Computed values

[DFT (PBE)] tetragonal AlFe2Mn (No. 139), under biaxial strain of +0.75% in the (100) plane: largest local spin magnetic moment μ_spin = 2.122 μ_B
[vdW-DF-cx] Al2NP (P-6m2): atomic volume = 19.6 A^3/atom
[GW (G₀W₀@PBE)] monoclinic Ga2PAs (No. 8): calculated minimum direct band gap = 1.921 eV; vs experiment: GaP0.5As0.5 (alloy, F-43m): smallest direct gap = 2.04 eV (polycrystal, 1e+17 carriers per cm³, 300 K, electroreflectance)
[DFT-LDA] α-BeCl2 (Ibam), +2.4% biaxial strain in the (001) plane: orientationally averaged effective hole mass (harmonic average) = 2.824 mₑ, strain energy = 1.630 meV/atom, average in-plane normal stress (+ tensile, − compressive) = 0.481 GPa
[GFN1-xTB (tight binding)] MoSSe (P-6m2), +2.25% shear strain between [11-20] and [1-100]: lowest ω_opt(Γ) (< 0 if imaginary) = 18.16 cm⁻¹
[DFT (PBE)] monoclinic Li3SbNi2O6 (No. 15), under biaxial strain of +0.75% in the (100) plane: first-shell Li bond distance (max.) = 2.281 Å, out-of-plane strain normal to (100) = -0.415 %
[DFT (PBE)] Ta4Mo2RuCo (R-3m), -2% biaxial strain in the (0001) plane: DOS within ~0.2 eV of E_F = 0.479 states/eV per atom, electron spin polarization in an energy window around E_F = 45.81 %, largest local spin magnetic moment μ_spin = 1.050 μ_B
[DFT (PBE)] monoclinic In2AlScN4 (No. 10), under biaxial strain of +1% in the (001) plane: calculated minimum direct band gap = 1.034 eV
[PET-OMat-S (machine-learned potential)] Mg3B2O6 (Pnnm), -4.5% biaxial strain in the (010) plane, other dimensions held: strain energy = 46.35 meV/atom, average in-plane normal stress (+ tensile, − compressive) = -19.06 GPa
[MACE-MPA-0 (machine-learned potential)] hexagonal AlCrTi4N2 (No. 187): Voigt–Reuss–Hill shear modulus = 92.30 GPa, VRH-averaged elastic modulus E = 230.7 GPa, c11 = 287.8 GPa, c12 = 112.3 GPa, c13 = 77.22 GPa, c33 = 276.9 GPa
[optB86b-vdW] trigonal ScLaO3 (No. 156): electron band mass = 1.06 mₑ
[DFT (PBEsol)] rhombohedral Sb, under uniaxial strain of +1% in the [11-20] direction: lowest ω_opt(Γ) (< 0 if imaginary) = 83.55 cm⁻¹
[DFT-LDA] W3SnSe6Te2, two-dimensional crystal (remark: doubtful): valence band maximum below the vacuum level = 4.67 eV
[PBE+D3] orthorhombic AlCuTe2 (No. 38): E_form = -0.07 eV/atom
[AM05] rhombohedral Zn2RbBO3H2 (No. 155): electron band mass = 0.64 mₑ
[r2SCAN meta-GGA] orthorhombic Al4Pt (No. 68): DOS within ~0.4 eV of E_F = 0.356 states/eV per atom
[DFT (PBEsol)] WGeSi (Cm), -1.6% uniaxial strain along [001]: first-shell W bond distance (max.) = 2.697 Å, mean strain normal to the load axis = 0.315 %
[DFT (PBEsol)] monoclinic WSnO5 (No. 6), under biaxial strain of +0.8% in the (001) plane: unit-cell edge length a = 3.820 Å, lattice constant b = 3.796 Å, length of lattice vector c = 6.731 Å, mass per unit volume = 6.593 g/cm³, avg. NN distance r_NN = 1.893 Å, minimum distance from O to its nearest neighbors = 1.789 Å
[PET-OMat-S (machine-learned potential)] Ge4SnC3 (P3m1): atomic volume = 16.1 A^3/atom
[AM05] B6P (R-3m): atomic volume = 8.7 A^3/atom
[DFT (PBEsol)] 4H-ZnS (P63mc), -0.75% biaxial strain in the (0001) plane: unit-cell edge length a = 3.758 Å, length of lattice vector c = 12.46 Å, mass per unit volume = 4.247 g/cm³, avg. NN distance r_NN = 2.311 Å, minimum distance from Zn to its nearest neighbors = 2.311 Å, first-shell Zn bond distance (max.) = 2.321 Å; vs experiment: unstrained ZnS (4H, P63mc): a = 3.814, c = 12.46 Å; unstrained ZnS (wurtzite 2H, P63mc): density = 4.09 g/cm³ (X-ray density)
[PET-OMat-S (machine-learned potential)] TaNbN2 (P-3m1): atomic volume = 11.0 A^3/atom
[MACE-MPA-0+D3(BJ) (machine-learned potential)] tetragonal SnCsI2Br (No. 123), under biaxial strain of +1.6% in the (001) plane: strain energy = 3.118 meV/atom, average in-plane normal stress (+ tensile, − compressive) = 0.676 GPa
[DFT (PBE)] monoclinic Ga3GdO6 (No. 8): minimum distance from O to its nearest neighbors = 1.834 Å, first-shell O bond distance (max.) = 2.317 Å
[DFT (PBEsol)] rhombohedral GaSc3O6 (No. 146), +3% biaxial strain in (11-20), no Poisson relaxation (remark: doubtful): electron band mass = 1.60 mₑ
[PET-OMAD-S (machine-learned potential)] rhombohedral PbSi4CGe4 (No. 160), pressure: 3 GPa: atomic volume = 19.3 A^3/atom
[PET-OMAD-S (machine-learned potential)] δ-WN (No. 187), -2.25% biaxial strain in (0001), no Poisson relaxation (remark: without LO-TO splitting): highest-frequency Γ mode without LO–TO splitting = 513 cm⁻¹
[MACE-MPA-0 (machine-learned potential)] trigonal NbSi3C4 (No. 156): E_form = -0.10 eV/atom
[DFT-LDA] GeSi11 (P-4m2), +3.6% biaxial strain in the (001) plane, other dimensions held (remark: doubtful: the gap is so narrow that the bands may be inverted): orientationally averaged effective hole mass (harmonic average) = 0.194 mₑ
[r2SCAN meta-GGA] orthorhombic WS3 (No. 63): calculated E_g = 0.54 eV
[DFT-LDA] fluorite-type SnO2 (Fm-3m) (remark: doubtful): DOS within ~0.2 eV of E_F = 0.017 states/eV per atom
[GFN1-xTB (tight binding)] hexagonal MoTiS4 (No. 187) (remark: doubtful: it relaxed to a cell whose proportions differ from the given one's by over 8%): atomic volume = 17.6 A^3/atom